Simulation summary

Within SevenNet-0 (machine-learned potential), Sr₃AsBi in Pmmn is found to have a min. optical phonon freq. at Γ (imag. as negative) of 25.84 cm^-1.
In3Al3P2Sb4 in P3m1 was studied in PET-MAD-S 1.6 (machine-learned potential), where its min. optical phonon freq. at Γ (imag. as negative) equals 25.86 cm^-1.
Sr₂Li₃Al₄Si in P4̄m2 was studied in PBEsol, where its min. optical phonon freq. at Γ (imag. as negative) equals 72.20 cm^-1, its basal-plane ρ_e-ph at 300 K equals 29.88 micro-ohm cm, its c-axis resistivity due to electron-phonon scattering at 300 K equals 132.0 micro-ohm cm, its total EPC strength λ equals 0.614 and its electron MFP at 300 K equals 4.480 nm.
Within r2SCAN, YSc2InN4 in Cmmm (+0.5% biaxial strain in the (001) plane) is found to have a min. optical phonon freq. at Γ (imag. as negative) of 121.8 cm^-1.
silver(I) dicyanamide in Pnma (biaxially strained by +2% in the (001) plane) was studied in PBEsol, where its min. optical phonon freq. at Γ (imag. as negative) equals -30.62 cm^-1, its direction-averaged optical dielectric constant equals 3.604 and its isotropically averaged refractive index n(λ → ∞) equals 1.899.
AuCOBr in Pmmn was studied in HSE06+D3, where its min. optical phonon freq. at Γ (imag. as negative) equals 13.21 cm^-1.
Ba2ZrSnN4 in I-4 was studied in optB88-vdW, where its min. optical phonon freq. at Γ (imag. as negative) equals 101.5 cm^-1.
MgHg3ZnTe5 in R3m (at 1.5 GPa) was studied in PET-OMat-S (machine-learned potential), where its min. optical phonon freq. at Γ (imag. as negative) equals 16.41 cm^-1.
Within PBEsol, TaVGa in Imma (biaxially strained by +1% in the (100) plane) is found to have a min. optical phonon freq. at Γ (imag. as negative) of 104.2 cm^-1.
NiAlSn in F-43m was studied in PBEsol, where its min. optical phonon freq. at Γ (imag. as negative) equals 206.6 cm^-1, its total EPC strength λ equals 0.274 and its electron MFP at 300 K equals 18.33 nm.
SrAg₂In in F4̄3m was studied in PET-OMAD-S (machine-learned potential), where its min. optical phonon freq. at Γ (imag. as negative) equals 62.83 cm^-1.
MgGaAlSeS₂Te in P1 (biaxially strained by +0.8% in the (001) plane) was studied in r2SCAN, where its min. optical phonon freq. at Γ (imag. as negative) equals 75.12 cm^-1, its direction-averaged optical dielectric constant equals 5.354 and its isotropically averaged refractive index n(λ → ∞) equals 2.314.
ZrTiAg in I4mm was studied in HSE06, where its min. optical phonon freq. at Γ (imag. as negative) equals 122.9 cm^-1.
Within SevenNet-l3i5 (machine-learned potential), Rb₂SrPb₂Se₄ in C2/m is found to have a min. optical phonon freq. at Γ (imag. as negative) of 22.61 cm^-1.
Within Stillinger-Weber (force field), Hg₃CdSe₂Te₂ in Pmm2 is found to have a min. optical phonon freq. at Γ (imag. as negative) of 42.31 cm^-1.
Within r2SCAN, Ru₂Ni₃Ag in P4/mmm (in the unit cell of Fe₂Ni₃Ag) (remark: doubtful: it relaxed to a cell whose proportions differ from the given one's by over 8%) is found to have a min. optical phonon freq. at Γ (imag. as negative) of 109.6 cm^-1.